Calculated properties

Task: estimate the harmonic transition-state theory on rev-vdW-DF2 result for the reaction Ru(CH2CHCHCH2)(PhEt)* → Ru(CH2CHCHCH)(PhEt)* + H* on Ru(0001) precovered with 0.6 PhEt per nm² (1.59 nm² cell, PhEt: ethylbenzene) (remark: this method missed its lab check on clean surfaces' barriers; a bond is so stretched that an adsorbate may be little more than its pieces; may be too fast, as any rise to the separated fragments isn't counted).
Answer: log10(kf/s⁻¹) at 200 °C 11.3, log10(kf/s⁻¹) at 300 °C 11.5 and log10(kf/s⁻¹) at 400 °C 11.6

Q: What does r²SCAN on HSE06 geometries give for Sn at the P position (Sn_P) in GaP (charge 0, spin 1/2, about C1 symmetry, nucleus: Ga with 3 P at 2.33 to 2.34 Å and 1 Sn at 2.66 Å, 2.66 Å from the atom with the most spin) (remark: the isotropic part lacks core polarization; in a test radical the isotropic part was over 25% off the all-electron value)?
A: The Fermi contact term for ⁶⁹Ga is 70.2 MHz and the Ga-69 dipolar hyperfine constant A_dip (A∥ = A_iso + 2A_dip) is 56.7 MHz.

Q: What does HSE06 give for C on O's site next to C on O's site in monoclinic ZrO2 (P21/c) (charge +1, spin 1/2, on the O site with 3 Zr at a mean 2.09 Å and the O site with 3 Zr at a mean 2.09 Å, about C1 symmetry, nucleus: O with 4 Zr at 2.13 to 2.34 Å, 2.74 Å from the atom with the most spin)?
A: The integrated p spin density inside the atomic PAW sphere is 0.007 electrons.

Q: What does r²SCAN give for a freestanding NW (wire axis ∥ [2-1-10], D = 1.08 nm) of NbSi2 (P6222, hexagonal) (30 atoms per repeat, as Nb10Si20, 300 K, current along the wire, by projection on atomic spheres) (remark: partly reconstructed from the ideal cut; magnetic here, unlike the bulk, perhaps spuriously; functionals differ widely on its moments; its moments gain little, and may vanish with more k-points; very sensitive to the Fermi level)?
A: The relative contribution of under-coordinated atoms to the ballistic conductance is 85.0 %.

Q: What does rev-vdW-DF2//r²SCAN+rVV10 give for acetylacetone (enol) adsorbed on bare diamond(100), with symmetric dimers (2×1) (coverage 0.99 per nm², intact) (remark: the same calculation in r2SCAN+rVV10 missed its lab check; at best metastable, as a reacted form is lower in r2SCAN+rVV10)?
A: The binding energy to the surface (negative if bound) is -4.88 eV.

Q: What does r²SCAN give for an O atom (bonded to 3 Ga at 1.87 to 1.92 Å) in amorphous oxide of Ga and Zn in the atomic ratio 1:1 (defect-free, quenched sample 3) (remark: such values missed their lab check; a learned potential made the glass)?
A: The C_Q(¹⁷O) is 5.95 MHz and the quadrupolar asymmetry is 0.40.

Q: What does G0W0@ωB97X-D3(BJ)//ωB97X-D3(BJ) give for gaseous GeMe (name: methylgermanium) (remark: not checked against measurements)?
A: The electron binding energy of occupied level 1, numbered downward from the highest with degenerate levels taken together is 7.1 eV, the electron binding energy of occupied level 2, numbered downward from the highest with degenerate levels taken together is 9.4 eV, the electron binding energy of occupied level 3, numbered downward from the highest with degenerate levels taken together is 9.8 eV, the electron binding energy of occupied level 4, numbered downward from the highest with degenerate levels taken together is 14.2 eV, the electron binding energy of occupied level 5, numbered downward from the highest with degenerate levels taken together is 15.0 eV and the electron binding energy of occupied level 6, numbered downward from the highest with degenerate levels taken together is 15.8 eV.

Task: estimate the r²SCAN result for Te_P substitutional defect at a 30° Shockley partial with In core in InP (F-43m, cubic) (Burgers vector 1/6⟨112⟩, line along ⟨110⟩, glide plane (111), core structure: glide set, with its core atoms paired along the line, one defect per 16.7 Å of line).
Answer: shortest interatomic distance from Te in the bulk crystal (charge state +1) 2.86 angstrom and net charge on the tellurium atom from Löwdin population analysis, for the bulk defect with total charge +1 0.07 e